Calculations on a t-HfO2 (101) slab in vacuum (P42/nmc, 6 cation layers) (indexed on a 3.6 × 3.6 × 5.2 Å cell, with 2 H2O taken up on each face, doped with 2 La for Hf and 1 O vacancy per 45 Å² cell, dopants in the second cation layer at the face with the lower vacuum level before doping) with r2SCAN+rVV10 (remark: not checked against measurements) yield a mean CN_eff(La) of 7.15, an average La bond length of 2.462 Å, an avg. La partial charge (Bader) of 2.16 e, a shortest La–La distance of 3.60 Å, a distance from the O vacancy to the nearest La atom of 1.85 Å and a change in bond vectors far from the dopant atoms (mean) of 0.13 Å.

With r2SCAN+rVV10, we obtain for a free-standing ZrO2 slab (parent phase: monoclinic P21/c, orientation: (-111), cation layers: 6) (2×1 lateral cell (89 Å²), no adsorbates, 2 substitutional La at Zr sites and 1 V_O, dopants in the subsurface cation layer) (remark: not checked against measurements) a mean CN_eff(La) of 6.75, an average La bond length of 2.397 Å, an avg. La partial charge (Bader) of 2.13 e, a shortest La–La distance of 3.66 Å, a distance from the O vacancy to the nearest La atom of 1.76 Å and a change in bond vectors far from the dopant atoms (mean) of 0.03 Å.

With r2SCAN+rVV10, we obtain for a free-standing (110) film of 6 cation layers cut from rutile (P42/mnm) TiO2 (2×1 cell, bare, doped with 2 La for Ti and 1 O vacancy per 38 Å² cell, dopants in the middle layers) (remark: not checked against measurements) a mean CN_eff(La) of 7.05, an average La bond length of 2.449 Å, an avg. La partial charge (Bader) of 2.19 e, a shortest La–La distance of 3.82 Å, a distance from the O vacancy to the nearest La atom of 3.25 Å and a change in bond vectors far from the dopant atoms (mean) of 0.04 Å.